Crystal; System; Functional; Remark; Result
hydrolysis of the Ge-H bond of GeH2(GeH3)-H (a cluster model of germanium) by water assisted by NH3 in aqueous solution; 3 additional explicit water molecules, 1 M etchant, direct pathway without adduct formation; LC-ωPBE-D3(BJ)/SMD//B3LYP-D4; "this method missed its lab check; ωB97M-V's barriers for Ge and SiGe are far above those from measured etch rates"; "Gibbs energy barrier at 25 °C (largest rise from the reactants or any minimum reached first) 147.4 kJ/mol; log10 of the Eyring rate per bond in s⁻¹ (25 °C, 1 mol/L of etchant) -13.0"
NH3-promoted hydrolytic cleavage of the Si–N bond of Si(OSiH3)3-NHSiH3 (a cluster representing silicon oxynitride) in water; 1 M etchant, 3 more waters treated explicitly, associative channel; PBE0-D3(BJ)/SMD//B3LYP-D4; "this method missed its lab check; ωB97M-V's Si-N barriers are far below those from measured etch rates"; "Gibbs energy barrier at 25 °C (largest rise from the reactants or any minimum reached first) 56.3 kJ/mol; log10 of the Eyring rate per bond in s⁻¹ (25 °C, 1 mol/L of etchant) 2.9"
aqueous cleavage of the Si-C bond of SiF3-C≡CH (a cluster model of a low-k film, as made or after a plasma) by OH⁻; 1 M etchant, 3 more waters treated explicitly, associative channel; LC-ωPBE-D3(BJ)/SMD//B3LYP-D4; this method missed its lab check; "Gibbs energy barrier at 25 °C (largest rise from the reactants or any minimum reached first) 96.4 kJ/mol; log10 of the Eyring rate per bond in s⁻¹ (25 °C, 1 mol/L of etchant) -4.1"
acid hydrolysis of the Si–N bond in the silicon nitride cluster model Si(NH2)3-NH2 by H3O⁺ in aqueous solution; without additional explicit water molecules, etchant 1 mol L⁻¹, associative route; DLPNO-CCSD(T)/CBS//B3LYP-D4 plus ωB97M-V/SMD solvation; "this method missed its lab check; with so few waters the barrier may be far off; ωB97M-V's Si-N barriers are far below those from measured etch rates"; "Gibbs energy barrier at 25 °C (largest rise from the reactants or any minimum reached first) 66.4 kJ/mol; log10 of the Eyring rate per bond in s⁻¹ (25 °C, 1 mol/L of etchant) 1.2"
Ge–O bond cleavage in Ge(OH)3-OSiH3 (a cluster model of SiGe oxide) by aqueous OH⁻; 1 M etchant, 2 more waters treated explicitly, associative channel; ωB97M-V/C-PCM//B3LYP-D4; this method missed its lab check; "Gibbs energy barrier at 25 °C (largest rise from the reactants or any minimum reached first) 29.2 kJ/mol; log10 of the Eyring rate per bond in s⁻¹ (25 °C, 1 mol/L of etchant) 7.7"
cleavage of the Si–Si bond in the Si cluster model Si(SiH3)F2-SiH3 by aqueous OH⁻; plus 4 explicit H2O, etchant conc. 1 M, proceeding associatively on a path other than the lowest found; LC-ωPBE-D3(BJ)/SMD//B3LYP-D4; this method missed its lab check; Gibbs energy barrier at 25 °C (largest rise from the reactants or any minimum reached first) 56.1 kJ/mol
the aqueous cleavage of the Si-O bond of Si(CH3)F2-OSiH3 (a cluster model of a low-k organosilicate) by HF2⁻; 3 further explicit waters, etchant at 1 mol/L, an alternative to the lowest path found, associative path; DLPNO-CCSD(T)/CBS//B3LYP-D4 plus ωB97M-V/SMD solvation; "this method missed its lab check; the vibrations don't confirm a saddle"; Gibbs energy barrier at 25 °C (largest rise from the reactants or any minimum reached first) 54.5 kJ/mol
B–O bond cleavage in B(OH)2-OSi(OH)3 (a borosilicate glass cluster model) by H3PO4 in aqueous solution; 1 M etchant, no further explicit water, associative pathway, an alternative to the lowest one found; ωB97M-V/C-PCM//B3LYP-D4; this method missed its lab check; Gibbs energy barrier at 25 °C (largest rise from the reactants or any minimum reached first) 50.8 kJ/mol
H2SO5-driven aqueous oxidation of Si-H in the Si(OSiH3)2(SiH3)-H model cluster of native silicon oxide; multi-step oxidation pathway, 3 extra explicit waters, 1 mol L⁻¹ pre-associated etchant; ωB97M-V/SMD//B3LYP-D4; this method missed its lab check; "Gibbs energy barrier at 25 °C (largest rise from the reactants or any minimum reached first) 120.2 kJ/mol; log10 of the Eyring rate per bond in s⁻¹ (25 °C, 1 mol/L of preassociated etchant) -8.3"
the aqueous cleavage of the Ge-Ge bond of Ge(GeH3)2(OH)-GeH3 (a cluster model of germanium) by NH2O⁻; 3 further explicit waters, etchant at 1 mol/L, associative path; PBE0-D3(BJ)/SMD//B3LYP-D4; "this method missed its lab check; ωB97M-V's barriers for Ge and SiGe are far above those from measured etch rates"; "Gibbs energy barrier at 25 °C (largest rise from the reactants or any minimum reached first) 82.2 kJ/mol; log10 of the Eyring rate per bond in s⁻¹ (25 °C, 1 mol/L of etchant) -1.6"
O-O-bond-conserving cleavage of the Si-N bond of Si(OH)3-N(SiH3)2 by H2O2 in water (cluster model of silicon nitride); 1 M etchant, 3 more waters treated explicitly, associative channel; PBE0-D3(BJ)/SMD//B3LYP-D4; "this method missed its lab check; ωB97M-V's Si-N barriers are far below those from measured etch rates"; "Gibbs energy barrier at 25 °C (largest rise from the reactants or any minimum reached first) 97.2 kJ/mol; log10 of the Eyring rate per bond in s⁻¹ (25 °C, 1 mol/L of etchant) -4.2"
Si–Si bond cleavage in the silicon cluster model SiH3-SiH3 by HF in water; 1 M etchant, 4 more waters treated explicitly, associative channel; ωB97M-V/C-PCM//B3LYP-D4; "this method missed its lab check; a structure keeps a stray imaginary mode"; "Gibbs energy barrier at 25 °C (largest rise from the reactants or any minimum reached first) 106.7 kJ/mol; log10 of the Eyring rate per bond in s⁻¹ (25 °C, 1 mol/L of etchant) -5.9"
oxidative attack of H2O2 on the Si–Ge bond of the Si(GeH3)(OH)2–GeH3 cluster model of SiGe in water; microsolvated by 6 additional H2O, c(etchant) = 1 mol/L, oxidation in multiple steps; LC-ωPBE-D3(BJ)/SMD//B3LYP-D4; "this method missed its lab check; ωB97M-V's barriers for Ge and SiGe are far above those from measured etch rates"; "Gibbs energy barrier at 25 °C (largest rise from the reactants or any minimum reached first) 101.4 kJ/mol; log10 of the Eyring rate per bond in s⁻¹ (25 °C, 1 mol/L of etchant) -5.0"
aqueous-phase scission of the silicon–oxygen bond in SiH(GeH3)2-OH (a molecular model for SiGe) by H3PO4; 3 additional explicit water molecules, 1 M etchant, direct pathway without adduct formation; ωB97M-V/SMD//B3LYP-D4; this method missed its lab check; "Gibbs energy barrier at 25 °C (largest rise from the reactants or any minimum reached first) 56.8 kJ/mol; log10 of the Eyring rate per bond in s⁻¹ (25 °C, 1 mol/L of etchant) 2.8; log10 of the second-order Eyring rate constant per bond in L mol⁻¹ s⁻¹ (25 °C, dilute limit) 2.8"
cleavage of the Si–Ge bond by aqueous OH⁻ in the Si(GeH3)(SiH3)(OH)-GeH3 cluster model of SiGe; 1 M etchant, 3 more waters treated explicitly, associative channel; ωB97M-V/C-PCM//B3LYP-D4; "this method missed its lab check; ωB97M-V's barriers for Ge and SiGe are far above those from measured etch rates"; "Gibbs energy barrier at 25 °C (largest rise from the reactants or any minimum reached first) 48.8 kJ/mol; log10 of the Eyring rate per bond in s⁻¹ (25 °C, 1 mol/L of etchant) 4.2"
Ge–O bond scission in Ge(OH)3-OGe(OH)3, a molecular model of GeO2, via acidic hydrolysis with H3O⁺ in water; plus 6 explicit H2O, etchant conc. 1 M, proceeding associatively on a path other than the lowest found; LC-ωPBE-D3(BJ)/SMD//B3LYP-D4; "this method missed its lab check; probably too high, as the hydronium must stay beside the bond"; Gibbs energy barrier at 25 °C (largest rise from the reactants or any minimum reached first) 72.2 kJ/mol
H2SO4-induced splitting of the Si–N bond in a water-solvated silicon nitride cluster (Si(NHSiH3)3-NH2); with 3 extra waters treated explicitly, 1 mol L⁻¹ preassembled etchant, via an associative path other than the lowest path identified; r2SCAN-D4/SMD//B3LYP-D4; "this method missed its lab check; rough, as a constrained structure stands in for a saddle; ωB97M-V's Si-N barriers are far below those from measured etch rates"; Gibbs energy barrier at 25 °C (largest rise from the reactants or any minimum reached first) 65.9 kJ/mol
the aqueous cleavage of the Zr-O bond of ZrF3-OSi(OH)3 (a cluster model of a silicate of Zr) by F⁻; 3 further explicit waters, etchant at 1 mol/L, a path on which the metal first binds the new group; LC-ωPBE-D3(BJ)/SMD//B3LYP-D4; "this method missed its lab check; rough, as its top isn't a saddle; the metal has fewer neighbors than in many solids, so may react far more easily than its film; the metal may hold too few waters; ωB97M-V's barriers on metals are below measured ones; forms with a further bridge, which can be much lower, were left out"; "Gibbs energy barrier at 25 °C (largest rise from the reactants or any minimum reached first) 50.7 kJ/mol; log10 of the Eyring rate per bond in s⁻¹ (25 °C, 1 mol/L of etchant) 3.9"
Si-N bond breaking by H2O in the water-solvated SiF3-N(CH3)SiH3 cluster model of SiCN; associative mechanism, in pure water, 3 extra water molecules treated explicitly; PBE0-D3(BJ)/SMD//B3LYP-D4; "this method missed its lab check; ωB97M-V's Si-N barriers are far below those from measured etch rates"; "Gibbs energy barrier at 25 °C (largest rise from the reactants or any minimum reached first) 45.2 kJ/mol; log10 of the Eyring rate per bond in s⁻¹ (25 °C, in pure water) 4.9"
aqueous cleavage of the Si-O bond of SiF3-OAl(OH)3⁻ (a cluster model of a silicate of Al) by acid hydrolysis with H3O⁺; 1 M etchant, 3 more waters treated explicitly, associative channel; ωB97M-V/C-PCM//B3LYP-D4; "this method missed its lab check; the metal has fewer neighbors than in many solids, so may react far more easily than its film; the metal may hold too few waters; forms with a further bridge, which can be much lower, were left out"; "Gibbs energy barrier at 25 °C (largest rise from the reactants or any minimum reached first) 50.7 kJ/mol; log10 of the Eyring rate per bond in s⁻¹ (25 °C, 1 mol/L of etchant) 3.9"
cleavage of the Si-N bond in Si(NHSiH3)(OH)2-NHSiH3 (Si3N4 cluster model) by aqueous HF in the presence of H3PO4; associative mechanism, 3 additional explicit waters, preformed etchant complex at 1 mol/L; PBE0-D3(BJ)/SMD//B3LYP-D4; "this method missed its lab check; ωB97M-V's Si-N barriers are far below those from measured etch rates"; "Gibbs energy barrier at 25 °C (largest rise from the reactants or any minimum reached first) 37.7 kJ/mol; log10 of the Eyring rate per bond in s⁻¹ (25 °C, 1 mol/L of preassociated etchant) 6.2"
the aqueous cleavage of the Si-Si bond of Si(SiH3)(OH)2-SiH3 (a cluster model of silicon) by HF2⁻; no further explicit waters, etchant at 1 mol/L, associative path; ωB97M-V/C-PCM//B3LYP-D4; "this method missed its lab check; with so few waters the barrier may be far off"; "Gibbs energy barrier at 25 °C (largest rise from the reactants or any minimum reached first) 30.5 kJ/mol; log10 of the Eyring rate per bond in s⁻¹ (25 °C, 1 mol/L of etchant) 7.4"
H3PO4-induced Ti–N bond rupture in the oxidized titanium nitride surface model Ti(OH)3-NHTi(OH)3 under aqueous conditions; 3 additional explicit water molecules, 1 M etchant, pathway in which the metal first binds the incoming group; ωB97M-V/C-PCM//B3LYP-D4; "this method missed its lab check; rough, as its top isn't a saddle; the metal has fewer neighbors than in many solids, so may react far more easily than its film; the metal may hold too few waters; ωB97M-V's barriers on metals are below measured ones; forms with a further bridge, which can be much lower, were left out"; "Gibbs energy barrier at 25 °C (largest rise from the reactants or any minimum reached first) 56.7 kJ/mol; log10 of the Eyring rate per bond in s⁻¹ (25 °C, 1 mol/L of etchant) 2.9"
aqueous cleavage of the Si-N bond of Si(SiH3)3-NHSiH3 (a cluster model of silicon-rich nitride) by water (helped by H3PO4); 3 additional explicit water molecules, 1 M etchant, direct pathway without adduct formation; LC-ωPBE-D3(BJ)/SMD//B3LYP-D4; "this method missed its lab check; ωB97M-V's Si-N barriers are far below those from measured etch rates"; "Gibbs energy barrier at 25 °C (largest rise from the reactants or any minimum reached first) 36.5 kJ/mol; log10 of the Eyring rate per bond in s⁻¹ (25 °C, 1 mol/L of etchant) 6.4"